DFT results

VASP (PBEsol) with Borisov's relation gives Cu(0.22% Zr) with Σ5(310) grain boundaries and 60 nm grain size an intragranular solute concentration of 0.032 at% and an E_segr of -1.75 eV.
PBE segregation energy in McLean's isotherm gives Cu(0.11% Zr) with Σ5(310) grain boundaries and 120 nm grain size an intragranular solute concentration of 0.014 at%.